Computed values

SrCaCrNbO6 (Pc), neutral O vacancy, O-rich; r2SCAN+U; formation energy E_f 6.04 eV
B₂Ce₃N₄ (#71), neutral missing nitrogen atom, N-rich; r²SCAN; formation energy E_f 3.57 eV